DFT results

formula & space group & functional & result \\
\hline
SnZn$_5$Sr$_2$ & Cmcm, no. 63 & DFT-r2SCAN & imaginary part of the dielectric constant due to interband transitions at 0.5 eV 68; imaginary part of the dielectric constant due to interband transitions at 0.75 eV 53; imaginary part of the dielectric constant due to interband transitions at 1 eV 41; imaginary part of the dielectric constant due to interband transitions at 1.25 eV 28; imaginary part of the dielectric constant due to interband transitions at 1.5 eV 20; imaginary part of the dielectric constant due to interband transitions at 2 eV 21 \\
SrMgAg2Ge & Imm2 & DFT-r2SCAN & imaginary part of the dielectric constant due to interband transitions at 0.5 eV 21; imaginary part of the dielectric constant due to interband transitions at 0.75 eV 17; imaginary part of the dielectric constant due to interband transitions at 1 eV 13; imaginary part of the dielectric constant due to interband transitions at 1.25 eV 19; imaginary part of the dielectric constant due to interband transitions at 1.5 eV 17; imaginary part of the dielectric constant due to interband transitions at 2 eV 14 \\
V$_6$YGe$_6$ & Immm, no. 71 & DFT-r2SCAN & imaginary part of the dielectric constant due to interband transitions at 0.5 eV 57; imaginary part of the dielectric constant due to interband transitions at 0.75 eV 50; imaginary part of the dielectric constant due to interband transitions at 1 eV 45; imaginary part of the dielectric constant due to interband transitions at 1.25 eV 33; imaginary part of the dielectric constant due to interband transitions at 1.5 eV 23; imaginary part of the dielectric constant due to interband transitions at 2 eV 16 \\
Sr2PtAs2 & C2/m & r2SCAN+rVV10 & imaginary part of the dielectric constant due to interband transitions at 0.5 eV 9.5; imaginary part of the dielectric constant due to interband transitions at 0.75 eV 12; imaginary part of the dielectric constant due to interband transitions at 1 eV 8.6; imaginary part of the dielectric constant due to interband transitions at 1.25 eV 8.4; imaginary part of the dielectric constant due to interband transitions at 1.5 eV 14; imaginary part of the dielectric constant due to interband transitions at 2 eV 11 \\
PtPdNb$_2$ & Cmmm, no. 65 & DFT-r2SCAN & imaginary part of the dielectric constant due to interband transitions at 0.5 eV 39; imaginary part of the dielectric constant due to interband transitions at 0.75 eV 35; imaginary part of the dielectric constant due to interband transitions at 1 eV 37; imaginary part of the dielectric constant due to interband transitions at 1.25 eV 44; imaginary part of the dielectric constant due to interband transitions at 1.5 eV 42; imaginary part of the dielectric constant due to interband transitions at 2 eV 27 \\
CaN$_2$ & I4/mmm, no. 139 & DFT-r2SCAN & imaginary part of the dielectric constant due to interband transitions at 3 eV 1.3; imaginary part of the dielectric constant due to interband transitions at 5 eV 1.7 \\
YSeS & P21/c & DFT-r2SCAN & imaginary part of the dielectric constant due to interband transitions at 3 eV 4.5; imaginary part of the dielectric constant due to interband transitions at 5 eV 11 \\
TiSe$_2$ & R$\bar{3}$m, no. 166 & r2SCAN+rVV10 & imaginary part of the dielectric constant due to interband transitions at 3 eV 5.2; imaginary part of the dielectric constant due to interband transitions at 5 eV 7.4 \\
RuZr$_2$Sc & Immm, no. 71 & DFT-r2SCAN & imaginary part of the dielectric constant due to interband transitions at 0.5 eV 42; imaginary part of the dielectric constant due to interband transitions at 0.75 eV 36; imaginary part of the dielectric constant due to interband transitions at 1 eV 35; imaginary part of the dielectric constant due to interband transitions at 1.25 eV 28; imaginary part of the dielectric constant due to interband transitions at 1.5 eV 25; imaginary part of the dielectric constant due to interband transitions at 2 eV 24 \\
Ba3GaAlGe2 & Imm2 & DFT-r2SCAN & imaginary part of the dielectric constant due to interband transitions at 3 eV 13; imaginary part of the dielectric constant due to interband transitions at 5 eV 6.1 \\
W$_3$P & I$\bar{4}$2m, no. 121 & DFT-r2SCAN & imaginary part of the dielectric constant due to interband transitions at 0.5 eV 118; imaginary part of the dielectric constant due to interband transitions at 0.75 eV 69; imaginary part of the dielectric constant due to interband transitions at 1 eV 48; imaginary part of the dielectric constant due to interband transitions at 1.25 eV 45; imaginary part of the dielectric constant due to interband transitions at 1.5 eV 44; imaginary part of the dielectric constant due to interband transitions at 2 eV 31 \\
Ga$_2$Th & P6/mmm, no. 191 & DFT-r2SCAN & imaginary part of the dielectric constant due to interband transitions at 0.5 eV 52; imaginary part of the dielectric constant due to interband transitions at 0.75 eV 40; imaginary part of the dielectric constant due to interband transitions at 1 eV 33; imaginary part of the dielectric constant due to interband transitions at 1.25 eV 31; imaginary part of the dielectric constant due to interband transitions at 1.5 eV 37; imaginary part of the dielectric constant due to interband transitions at 2 eV 21 \\
Zn$_3$Ag & Pmm2, no. 25 & DFT-r2SCAN & imaginary part of the dielectric constant due to interband transitions at 0.5 eV 27; imaginary part of the dielectric constant due to interband transitions at 0.75 eV 19; imaginary part of the dielectric constant due to interband transitions at 1 eV 19; imaginary part of the dielectric constant due to interband transitions at 1.25 eV 12; imaginary part of the dielectric constant due to interband transitions at 1.5 eV 12; imaginary part of the dielectric constant due to interband transitions at 2 eV 30 \\
Cu$_4$Rh$_2$La & I4/mmm, no. 139 & DFT-r2SCAN & imaginary part of the dielectric constant due to interband transitions at 3 eV 13; imaginary part of the dielectric constant due to interband transitions at 5 eV 6.8 \\
ZrScS$_2$ & R3m, no. 160 & DFT-r2SCAN & imaginary part of the dielectric constant due to interband transitions at 0.5 eV 24; imaginary part of the dielectric constant due to interband transitions at 0.75 eV 39; imaginary part of the dielectric constant due to interband transitions at 1 eV 31; imaginary part of the dielectric constant due to interband transitions at 1.25 eV 26; imaginary part of the dielectric constant due to interband transitions at 1.5 eV 24; imaginary part of the dielectric constant due to interband transitions at 2 eV 13 \\
Al$_2$Ga$_9$Mg & P4/mmm, no. 123 & DFT-r2SCAN & imaginary part of the dielectric constant due to interband transitions at 3 eV 4.9; imaginary part of the dielectric constant due to interband transitions at 5 eV 1.1 \\
ZnFe$_4$ & I4/m, no. 87 & DFT-r2SCAN & imaginary part of the dielectric constant due to interband transitions at 0.5 eV 33; imaginary part of the dielectric constant due to interband transitions at 0.75 eV 24; imaginary part of the dielectric constant due to interband transitions at 1 eV 23; imaginary part of the dielectric constant due to interband transitions at 1.25 eV 20; imaginary part of the dielectric constant due to interband transitions at 1.5 eV 18; imaginary part of the dielectric constant due to interband transitions at 2 eV 15 \\
AlPd$_3$Y$_2$ & P6$_3$/mmc, no. 194 & DFT-r2SCAN & imaginary part of the dielectric constant due to interband transitions at 0.5 eV 47; imaginary part of the dielectric constant due to interband transitions at 0.75 eV 30; imaginary part of the dielectric constant due to interband transitions at 1 eV 32; imaginary part of the dielectric constant due to interband transitions at 1.25 eV 32; imaginary part of the dielectric constant due to interband transitions at 1.5 eV 27; imaginary part of the dielectric constant due to interband transitions at 2 eV 21 \\
RhReHf$_2$ & Fm$\bar{3}$m, no. 225 & DFT-r2SCAN & imaginary part of the dielectric constant due to interband transitions at 3 eV 15; imaginary part of the dielectric constant due to interband transitions at 5 eV 13 \\
GaInSc$_4$O & Cmcm, no. 63 & DFT-r2SCAN & imaginary part of the dielectric constant due to interband transitions at 3 eV 12; imaginary part of the dielectric constant due to interband transitions at 5 eV 7.7 \\
RhPt$_2$Ge & P4/mmm, no. 123 & DFT-r2SCAN & imaginary part of the dielectric constant due to interband transitions at 0.5 eV 4.1; imaginary part of the dielectric constant due to interband transitions at 0.75 eV 17; imaginary part of the dielectric constant due to interband transitions at 1 eV 23; imaginary part of the dielectric constant due to interband transitions at 1.25 eV 23; imaginary part of the dielectric constant due to interband transitions at 1.5 eV 31; imaginary part of the dielectric constant due to interband transitions at 2 eV 47 \\
Ca6Mg5Ga & Immm & DFT-r2SCAN & imaginary part of the dielectric constant due to interband transitions at 0.5 eV 52; imaginary part of the dielectric constant due to interband transitions at 0.75 eV 17; imaginary part of the dielectric constant due to interband transitions at 1 eV 8.7; imaginary part of the dielectric constant due to interband transitions at 1.25 eV 12; imaginary part of the dielectric constant due to interband transitions at 1.5 eV 12; imaginary part of the dielectric constant due to interband transitions at 2 eV 12 \\
InRuZr$_6$ & R$\bar{3}$, no. 148 & DFT-r2SCAN & imaginary part of the dielectric constant due to interband transitions at 0.5 eV 77; imaginary part of the dielectric constant due to interband transitions at 0.75 eV 65; imaginary part of the dielectric constant due to interband transitions at 1 eV 50; imaginary part of the dielectric constant due to interband transitions at 1.25 eV 34; imaginary part of the dielectric constant due to interband transitions at 1.5 eV 28; imaginary part of the dielectric constant due to interband transitions at 2 eV 24 \\
SnTi$_2$Hf & P4/mmm, no. 123 & DFT-r2SCAN & imaginary part of the dielectric constant due to interband transitions at 3 eV 15; imaginary part of the dielectric constant due to interband transitions at 5 eV 10 \\